crystal & system & method & remark & result \\
\hline
wurtzite GaN & Au_i defect, charge +1, atom: N with 3 Ga at 1.90 to 2.04 Å and 1 Au at 1.97 Å, 2.0 Å from the defect & r²SCAN ΔSCF & such values missed their lab check & N 1s binding energy shift with respect to the pristine bulk 0.04 eV; initial-state contribution to the N 1s core-level shift relative to the perfect crystal 0.19 eV; final-state relaxation contribution to the N 1s BE shift from the perfect-lattice value -0.15 eV \\
hydroxylated monoclinic ZrO2(-111), with 4.5 bridging OH per nm² & N atom (bonded to 2 H and C, and to Zr of the surface; donating an H bond to O) of intact adsorbed BuNH2, coverage 0.75 per nm² & PBEsol ΔSCF on r²SCAN+rVV10 geometries & not checked against measurements; a bond of the surface opens & core-level N 1s binding-energy shift (relative to N bonded to 2 H and C in gaseous BuNH2) -0.68 eV \\
fluorinated monoclinic HfO2(-111) with a surface F density of 18.3 × 10¹⁴ cm⁻² & N atom (bonded to 2 C and Hf, and to Hf of the surface) of intact adsorbed HfCp(NMe2)3, θ = 0.76 nm⁻² & PBEsol ΔSCF on r²SCAN+rVV10 geometries & not checked against measurements; the surface is metastable, as it has a lower form; a bond of the surface opens & N 1s core-level shift (CLS) vs. N bonded to 2 C and Hf in gas-phase CpHf(NMe2)3, averaged over 3 such atoms 2.74 eV \\
bare amorphous InGaZnO4 & N atom (bonded to 2 C and Zr, and to Ga of the surface) of intact adsorbed ZrCp(NMe2)3, coverage 0.86 per nm² & PBEsol ΔSCF on r²SCAN+rVV10 geometries & not checked against measurements; one small patch, and a learned potential made the glass; at best metastable, as a reacted form is lower & ΔEB N 1s relative to ZrCp(NMe2)3 in the gas phase, N with 2 C and Zr neighbours, averaged over 3 atoms 1.15 eV \\